formula & space group & system & functional & result \\
\hline
Al2SiTe & I-42d & gap: HSE06, wavelength: 1550, thickness: 500 & an independent-particle absorption spectrum with spin-orbit coupling (r2SCAN, with HSE06's shift) & theoretical energy of the absorption threshold above the fundamental gap, including spin–orbit interaction 1.04 eV; n(1550 nm) with SOC 3.11; birefringence Δn at 1550 nm including spin-orbit coupling 0.021 \\
monoclinic KCaSiO$_3$(OH) & P2$_1$ & gap: HSE06, wavelength: 589, thickness: 500 & an independent-particle absorption spectrum with spin-orbit coupling (r2SCAN, with HSE06's shift) & theoretical energy of the absorption threshold above the fundamental gap, including spin–orbit interaction 0.88 eV; n(589 nm) with SOC 1.63; birefringence Δn at 589 nm including spin-orbit coupling 0.017 \\